{"compound": "MnCrO3", "space_group": "P-1", "system": "at 600 K", "method": "r²SCAN+U", "third-order force as a percentage of the second-order force for classical thermal displacements": 20, "four-phonon percentage of the total scattering rate of heat-carrying phonons": 8, "coherences' conductivity κC as a percentage of total lattice thermal conductivity": 5}